Simulation summary

According to r2SCAN+rVV10, the LaPO4(010)/Sn(100) interface has an equilibrium interfacial distance d0 of 2.34 Å.
At the r2SCAN+rVV10 level, LiF(100) [Fm-3m] on a SrZrO3(100) [Pm-3m] substrate shows a work of separation per unit area of 1.22 J m⁻², a minimum interfacial distance of 2.22 Å and a dipole-induced potential shift at the interface of 0.295 eV.